compound & system & method & remark & result \\
\hline
the reaction SiH3Cl* → SiH2Cl* + H* on Si-terminated tetragonal MoSi2(112) precovered with 19.4 Mo per nm² & 1.24 nm² cell & rev-vdW-DF2 & this method missed its lab check on clean surfaces' barriers; an adsorbed state may be short-lived; the path may rise further; only an estimate, as no saddle converged & E$_{a}$,rev (from separately adsorbed products) 2.53 eV \\
zinc-blende aluminum arsenide & beryllium on the aluminum site next to hydrogen at an interstitial site, ground-state structure at each charge state q & DD-r2SCAN & not checked against measurements & V$_{rel}$ (q = 0) -0.6 Å^3; dE_f/dε for biaxial strain in the (001) plane, tension positive, q = 0 3 meV/%; dE_f/dε for uniaxial stress ∥ [110] (ε > 0 in tension, q = 0, min. over orientations) -12 meV/%; maximum ∂E$_{form}$/∂ε over orientations, uniaxial tension along [110] with lateral relaxation, charge state 0 15 meV/% \\